Calculated properties

r²SCAN+D3(BJ) gives β-InSe (#194) (+1% uniaxial strain along [1-100]) an energy relative to the unstrained structure of 0.552 meV atom⁻¹ and an axial stress under uniaxial loading (tensile positive) of 0.593 GPa.
WC gives AgAlS2 (#156) (-1.6% biaxial strain in the (11-20) plane) an energy relative to the unstrained structure of 5.334 meV atom⁻¹ and a ⟨σ_∥⟩ (tension positive) of -2.957 GPa.
PET-MAD-S 1.6 (machine-learned potential) gives Bi2WO6 (#41) (-0.75% uniaxial strain along [010]) an energy relative to the unstrained structure of 0.222 meV atom⁻¹ and an axial stress under uniaxial loading (tensile positive) of -0.680 GPa.
r²SCAN+D3(BJ) gives P (Amm2) (+1% biaxial strain in the (001) plane) an energy relative to the unstrained structure of 1.481 meV atom⁻¹ and a ⟨σ_∥⟩ (tension positive) of 1.157 GPa.
DFT-PBEsol gives Sn6SiO8 (#216) (+1.12% shear strain between [110] and [001]) an energy relative to the unstrained structure of 0.192 meV atom⁻¹ and a shearing stress of 0.312 GPa.
SevenNet-l3i5 (machine-learned potential) gives MgZn4Se2Te3 (#160) (-2% uniaxial strain along [1-100]) an energy relative to the unstrained structure of 1.788 meV atom⁻¹ and an axial stress under uniaxial loading (tensile positive) of -0.990 GPa.
Tersoff (force field) predicts that alpha-GaN (-1.2% uniaxial strain along [1-100]) has an energy relative to the unstrained structure of 1.311 meV atom⁻¹ and an axial stress under uniaxial loading (tensile positive) of -3.081 GPa.
DFT-r2SCAN predicts that scheelite-type LuVO4 (#88) (+1.5% shear strain between [100] and [001]) has an energy relative to the unstrained structure of 0.495 meV atom⁻¹ and a shearing stress of 0.934 GPa.
MACE-MPA-0 (machine-learned potential) gives Ga4AlP4As (#44) (+1.6% biaxial strain in the (010) plane) an energy relative to the unstrained structure of 5.352 meV atom⁻¹ and a ⟨σ_∥⟩ (tension positive) of 2.468 GPa.
Stillinger-Weber (force field) predicts that Hg2Cd3S4Se (#160) (+3% biaxial strain in the (0001) plane) has an energy relative to the unstrained structure of 16.65 meV atom⁻¹ and a ⟨σ_∥⟩ (tension positive) of 3.360 GPa.
PET-OMat-S (machine-learned potential) gives YSc3In2N6 (P3m1) (+4.5% biaxial strain in the (10-10) plane) an energy relative to the unstrained structure of 52.46 meV atom⁻¹ and a ⟨σ_∥⟩ (tension positive) of 13.55 GPa.
DFT-r2SCAN gives FeSi-type RuSi (+1% uniaxial strain along [110], other dimensions held) an energy relative to the unstrained structure of 1.566 meV atom⁻¹ and an axial stress under uniaxial loading (tensile positive) of 3.812 GPa.
GFN1-xTB (tight binding) gives rock salt PbTe (#225) (+2.4% uniaxial strain along [111]) an energy relative to the unstrained structure of 2.270 meV atom⁻¹ and an axial stress under uniaxial loading (tensile positive) of 0.976 GPa.
DFT-r2SCAN predicts that wurtzite AlSb (#186) (-1.5% biaxial strain in the (0001) plane) has an energy relative to the unstrained structure of 5.457 meV atom⁻¹ and a ⟨σ_∥⟩ (tension positive) of -2.023 GPa.
DFT-PBEsol gives AgCuGa2Te3S (#8) (-1.5% biaxial strain in the (001) plane) an energy relative to the unstrained structure of 2.290 meV atom⁻¹ and a ⟨σ_∥⟩ (tension positive) of -0.955 GPa.
SevenNet-0 (machine-learned potential) predicts that defect chalcopyrite MnGa2S4 (+1.5% biaxial strain in the (001) plane) has an energy relative to the unstrained structure of 1.374 meV atom⁻¹ and a ⟨σ_∥⟩ (tension positive) of 0.646 GPa.